DFT results

Nb5Te4 in I4/m, +1% uniaxial strain along [001] | MS-B86bl | D(E) averaged from about 0.2 eV below to about 0.2 eV above EF: 0.604 states/eV per atom